First-principles data

According to HSE, ordered Hg0.5Zn0.5Se (010) (space group Cm) (8.3 Å film) has a γ_surf of 0.22 J/m². According to r²SCAN+SOC, Ga2In2PSb3 (space group R-3m) has a density of states N(E) averaged over approximately EF ± 0.4 eV of 0.459 states/eV per atom. According to PET-OMat-S+D3(BJ) (machine-learned potential), Zn2HgMgTe3Se (space group Cm) has a bulk modulus K of 45 GPa. At the r²SCAN+D3(BJ)-ATM level, a 2D form of ZrP2O6F2 shows an ionization potential (IP) of 8.30 eV. According to WC, SrTiSb2 (space group R-3m) has a density of states N(E) averaged over approximately EF ± 0.2 eV of 0.405 states/eV per atom and a mean Fermi velocity ⟨vF⟩ of 3.765 10⁵ m/s. At the HSE06+D3 level, a 2D form of PoHgSe2 (space group C2/m) (2 layers) shows an average nearest-neighbor distance of 2.581 angstrom, a separation of the outermost nuclei along the surface normal of 6.663 angstrom and a mean spacing of neighbouring layers of 3.953 angstrom. According to HISS+SOC, a substitutional Rh impurity at the Si site in tantalum disilicide (space group P3112) (1 in 18) has a density of states N(E) averaged over approximately EF ± 0.4 eV of 0.264 states/eV per atom. At the rVV10 level, TiZn2Cu4GeS8 (space group Pm) (remark: doubtful: it includes the strain energy of another functional's geometry) shows a ΔE_mix vs. Pmn21 Cu2ZnTiS4 and Pmn21 Cu2ZnGeS4 of 0.517 meV/atom.